Crystal	Symmetry	Functional	Result
La₄BiSe₃	No. 221	r2SCAN+rVV10	ρ 6.85 g/cc; formation energy ΔE_cp relative to the most competing phases 51 meV/atom; cohesive energy of the solid 5.43 eV atom⁻¹; electronic DOS g(E_F) 0.52 per eV per atom
Ta₃C₂S	No. 160	r²SCAN	ρ 13.23 g/cc; formation energy ΔE_cp relative to the most competing phases 102 meV/atom; cohesive energy of the solid 7.77 eV atom⁻¹; electronic DOS g(E_F) 0.25 per eV per atom
Sn5O8	P42/m	r²SCAN	ρ 6.42 g/cc; cohesive energy of the solid 4.68 eV atom⁻¹
MgAl₃	No. 166	r²SCAN	ρ 2.51 g/cc; formation energy ΔE_cp relative to the most competing phases 51 meV/atom; cohesive energy of the solid 3.08 eV atom⁻¹; electronic DOS g(E_F) 0.39 per eV per atom